compound & symmetry & case & functional & remark & result \\
\hline
L10 PtV & - & cell parameters taken from PtMn & optB86b-vdW & - & density of states within about 0.4 eV of the Fermi energy 1.051 states/eV per atom \\
orthorhombic WIrO4 & Pmmm & [100] axis strained uniaxially by +1% & vdW-DF-cx & - & density of states within about 0.4 eV of the Fermi energy 0.480 states/eV per atom \\
orthorhombic WReO6 & Cmmm & - & PBE & - & density of states within about 0.4 eV of the Fermi energy 0.216 states/eV per atom \\
cubic PdS2 & - & - & r2SCAN+rVV10 & - & density of states within about 0.4 eV of the Fermi energy 0.540 states/eV per atom; elastic stiffness coefficient c11 98.73 GPa; elastic stiffness coefficient c12 114.5 GPa; elastic stiffness coefficient c44 36.06 GPa \\
hexagonal Na8InHg3Pb4 & P-6m2 & +3% equibiaxial strain in (0001), other strain components zero & LDA & - & density of states within about 0.4 eV of the Fermi energy 0.267 states/eV per atom; strain-induced change in total energy 11.90 meV/atom; average in-plane normal stress (+ tensile, − compressive) 2.274 GPa \\
trigonal Hf5NbCN5 & P3m1 & at 16 gigapascals & LDA & - & density of states within about 0.4 eV of the Fermi energy 0.283 states/eV per atom \\
tetragonal Ta3GeO8 & I-42m & - & PBE & doubtful & density of states within about 0.4 eV of the Fermi energy 0.334 states/eV per atom \\
cubic Ni3S4 & Fd-3m & [111] axis strained uniaxially by +3% & rev-vdW-DF2 & - & density of states within about 0.4 eV of the Fermi energy 0.636 states/eV per atom \\